Computed values

strontium platinum chloride SrPtCl6 (No. 166)
functional: rVV10
formation energy from the elements: -1.4 eV/atom

Sr4ZnCdSi4O2S12 (No. 81)
functional: r2SCAN meta-GGA
formation energy from the elements: -1.7 eV/atom

Ba2Zn2Se3S (No. 12)
functional: PET-OMat-S+D3(BJ) (machine-learned potential)
formation energy from the elements: -1.3 eV/atom

Ta-Rh-Fe-Al compound Ta3RhFe2Al3 (No. 189)
functional: MACE-MPA-0 (machine-learned potential)
formation energy from the elements: -0.4 eV/atom

GaAsO4 (No. 14)
functional: r2SCAN meta-GGA
formation energy from the elements: -1.7 eV/atom
lab value: GaAsO4 (P3121): formation enthalpy = -240.6 kcal/mol (298 K)

rubidium cesium ruthenium fluoride Rb2CsRuF6 (No. 225)
functional: DFT (PBEsol)
formation energy from the elements: -2.3 eV/atom

ZrNb3FeN5 (Imm2)
functional: TM
remark: doubtful: it includes the strain energy of another functional's geometry
formation energy from the elements: -1.0 eV/atom

niobium aluminum carbide Nb5Al3C (No. 193)
functional: r2SCAN meta-GGA
formation energy from the elements: -0.5 eV/atom

yttrium scandium germanide YSc2Ge4 (No. 71)
functional: rev-vdW-DF2
remark: doubtful: it includes the strain energy of another functional's geometry
formation energy from the elements: -0.7 eV/atom

chromium titanium molybdenum nitride CrTi2MoN4 (No. 160)
functional: DFT (PBEsol)
formation energy from the elements: -1.2 eV/atom

HgZn4S4Te (No. 44)
functional: DFT (PBEsol)
formation energy from the elements: -0.6 eV/atom

B5PAs2Sb2 (No. 119)
functional: WC
remark: doubtful: it includes the strain energy of another functional's geometry
formation energy from the elements: 0.1 eV/atom

potassium scandium chloride KSc2Cl6 (No. 162)
functional: DFT (PBEsol)
formation energy from the elements: -2.1 eV/atom

calcium magnesium zinc germanide Ca4MgZn3Ge4 (No. 44)
functional: r2SCAN meta-GGA
remark: doubtful: it includes the strain energy of another functional's geometry
formation energy from the elements: -0.6 eV/atom

TiMo3Se7Te (No. 156)
functional: r2SCAN+D3(BJ)
formation energy from the elements: -0.8 eV/atom

Ta-Cr-Al compound TaCrAl6 (No. 123)
functional: TM
formation energy from the elements: -0.2 eV/atom